rhombohedral W2Co3Ni3 (R32), (10-10) facet, 9.7 Å thick film | r2SCAN (remark: doubtful: the cells may be in different spin or electronic states, so their differences needn't come from the stated change) | density of states N(E) averaged over approximately E_F ± 0.2 eV: 0.924 states/eV per atom